{"compound": "BiInO6SbSc", "space_group": "R3", "system": "at 2 GPa", "method": "DFT (PBEsol)", "cell volume per atom [Å³/atom]": 14}
{"compound": "Cu4InZr", "space_group": "F-43m", "method": "r²SCAN+rVV10", "heat of formation [eV atom⁻¹]": -0.2}